First-principles data

Task: estimate the MACE-MPA-0 (machine-learned potential) result for triclinic MnWO4 in No. 2 (remark: not the ground state).
Answer: lowest zone-centre optic mode frequency (negative when imaginary) 96.60 cm^-1

Task: estimate the PET-MAD-S 1.6 (machine-learned potential) result for SrCaAl in P4/nmm (on the lattice of SrCaZn).
Answer: lowest zone-centre optic mode frequency (negative when imaginary) 82.92 cm^-1

Q: What does DFT-PBEsol give for tetragonal MnRh4 in No. 87 (remark: not the ground state)?
A: The lowest zone-centre optic mode frequency (negative when imaginary) is 155.9 cm^-1.

Task: estimate the SevenNet-l3i5 (machine-learned potential) result for monoclinic PtB2O4 in No. 15.
Answer: lowest zone-centre optic mode frequency (negative when imaginary) 40.95 cm^-1

Task: estimate the DFT-PBEsol result for orthorhombic LaYFe2Ge2Si4 in No. 38.
Answer: lowest zone-centre optic mode frequency (negative when imaginary) 96.82 cm^-1

Q: What does DFT-PBEsol give for orthorhombic Mg4NiRh in No. 65 (under biaxial strain of -3% in the (010) plane)?
A: The lowest zone-centre optic mode frequency (negative when imaginary) is 129.1 cm^-1.

Q: What does DFT-r2SCAN give for tetragonal ScAg2GaS4 in No. 82?
A: The lowest zone-centre optic mode frequency (negative when imaginary) is 32.81 cm^-1.

Q: What does DFT-PBEsol give for monoclinic InAl2GaP2Sb2 in No. 6?
A: The lowest zone-centre optic mode frequency (negative when imaginary) is 45.65 cm^-1.

Task: estimate the PET-OMAD-S (machine-learned potential) result for cubic MgRhPdGa in No. 216.
Answer: lowest zone-centre optic mode frequency (negative when imaginary) 150.7 cm^-1

Q: What does DFT-PBEsol give for trigonal ScPd2Ga2 in No. 164?
A: The lowest zone-centre optic mode frequency (negative when imaginary) is 104.6 cm^-1, the basal-plane resistivity due to electron-phonon scattering at room temperature is 20.72 μΩ-cm, the c-axis ρe-ph at room temperature is 8.396 μΩ-cm, the e-ph coupling constant is 0.311 and the conduction-electron mean free path at room temperature is 11.38 nm.

Q: What does DFT (LDA) give for tetragonal IrSi2 in No. 140?
A: The lowest zone-centre optic mode frequency (negative when imaginary) is 86.70 cm^-1.

Task: estimate the DFT-HSE06 result for trigonal In3NAs2 in No. 156.
Answer: lowest zone-centre optic mode frequency (negative when imaginary) 38.32 cm^-1

Q: What does SevenNet-0 (machine-learned potential) give for tetragonal CaCuTeF in No. 129 (+1.5% (001) biaxial strain, out-of-plane dimension fixed)?
A: The lowest zone-centre optic mode frequency (negative when imaginary) is -31.04 cm^-1.

Q: What does DFT-PBEsol give for trigonal BaScPd2Ga2 in No. 164?
A: The lowest zone-centre optic mode frequency (negative when imaginary) is 55.26 cm^-1, the basal-plane resistivity due to electron-phonon scattering at room temperature is 33.93 μΩ-cm, the c-axis ρe-ph at room temperature is 82.81 μΩ-cm, the e-ph coupling constant is 0.528 and the conduction-electron mean free path at room temperature is 3.702 nm.

Q: What does DFT-PBEsol give for hexagonal LaNiCuSi in No. 187?
A: The lowest zone-centre optic mode frequency (negative when imaginary) is 58.73 cm^-1, the basal-plane resistivity due to electron-phonon scattering at room temperature is 33.56 μΩ-cm, the e-ph coupling constant is 0.734 and the conduction-electron mean free path at room temperature is 3.656 nm.

Q: What does DFT-PBEsol give for chalcopyrite CuGaTe2 in I-42d (-1.5% uniaxial strain along [110])?
A: The lowest zone-centre optic mode frequency (negative when imaginary) is 55.25 cm^-1.

Q: What does DFT-r2SCAN give for tetragonal LaMgAsO in No. 129?
A: The lowest zone-centre optic mode frequency (negative when imaginary) is 55.40 cm^-1.

Q: What does DFT-r2SCAN give for orthorhombic Cd2InPN4 in No. 31?
A: The lowest zone-centre optic mode frequency (negative when imaginary) is 72.49 cm^-1.

Task: estimate the DFT-PBEsol result for rhombohedral Ba2LaRuO6 in No. 148 (remark: not the ground state).
Answer: lowest zone-centre optic mode frequency (negative when imaginary) 41.61 cm^-1

Task: estimate the PET-OMat-S (machine-learned potential) result for MgNi3S4 in P-43m (+4.5% shear strain between [001] and [110]).
Answer: lowest zone-centre optic mode frequency (negative when imaginary) 88.51 cm^-1

Task: estimate the DFT-r2SCAN result for rhombohedral Na3VH6 in No. 148 (constrained to the Na3CrH6 lattice) (remark: doubtful: the run may have ended in a false, metastable or unconverged electronic or spin state).
Answer: lowest zone-centre optic mode frequency (negative when imaginary) -1510 cm^-1

Task: estimate the DFT-HSE06 result for trigonal MgYIr2Ga2 in No. 164 (under biaxial strain of -2% in the (0001) plane).
Answer: lowest zone-centre optic mode frequency (negative when imaginary) 85.13 cm^-1

Task: estimate the DFT-HSE06 result for cubic NiAl2 in No. 225.
Answer: lowest zone-centre optic mode frequency (negative when imaginary) 270.8 cm^-1

Q: What does HSE06+D3(BJ) give for β-V2O5 (ε_[100] = +2.4%, uniaxial)?
A: The lowest zone-centre optic mode frequency (negative when imaginary) is 89.33 cm^-1.

Task: estimate the MACE-MPA-0 (machine-learned potential) result for hexagonal Ti6InSn in No. 187.
Answer: lowest zone-centre optic mode frequency (negative when imaginary) 79.19 cm^-1

Task: estimate the DFT-PBEsol result for hexagonal CuCNO in No. 186 (remark: doubtful: two programs disagree under PBEsol).
Answer: lowest zone-centre optic mode frequency (negative when imaginary) -86.02 cm^-1

Q: What does DFT (LDA) give for Sb2GaN2As in P3m1?
A: The lowest zone-centre optic mode frequency (negative when imaginary) is 69.25 cm^-1.

Q: What does DFT-r2SCAN give for tetragonal BeCu2Cl4 in No. 121 (at 4 gigapascals)?
A: The lowest zone-centre optic mode frequency (negative when imaginary) is 58.09 cm^-1.

Task: estimate the DFT-r2SCAN result for rhombohedral TiV2MoO6 in No. 146 (under biaxial strain of -1.2% in the (11-20) plane) (remark: doubtful: the cells may be in different spin or electronic states, so their differences needn't come from the stated change).
Answer: lowest zone-centre optic mode frequency (negative when imaginary) 161.2 cm^-1

Q: What does DFT-PBEsol give for Ti2IrAg in P4/mmm?
A: The lowest zone-centre optic mode frequency (negative when imaginary) is -90.00 cm^-1.

Q: What does DFT-r2SCAN give for orthorhombic Ag3PS4 in No. 31 (under biaxial strain of +1% in the (001) plane)?
A: The lowest zone-centre optic mode frequency (negative when imaginary) is 24.86 cm^-1.

Q: What does DFT-r2SCAN give for TaIr in P4/mmm?
A: The lowest zone-centre optic mode frequency (negative when imaginary) is 124.6 cm^-1.